Simulation summary

a 5-layer stack of BN in Ab Bc Ca Ab Ca stacking (sites lettered from the bottom, anions in capitals) was studied in r2SCAN+rVV10 (remark: not checked against measurements), where its EC(M) − E_vac,top equals -1.215 eV, its share of the CBM partial charge density in layer 1 from the bottom equals 3 %, its share of the CBM partial charge density in layer 2 from the bottom equals 15 %, its share of the CBM partial charge density in layer 3 from the bottom equals 31 %, its share of the CBM partial charge density in layer 4 from the bottom equals 45 % and its share of the CBM partial charge density in layer 5 from the bottom equals 6 %.